DFT results

At the GGA-PBEsol level, rhombohedral AgBiO2 (space group R-3m, no. 166) shows a computed band gap of 0.75 eV. At the PET-OMat-S (machine-learned potential) level, tetragonal BaCaSn2O6 (space group P4/mmm, no. 123) shows a volume of 14.1 Å³/atom.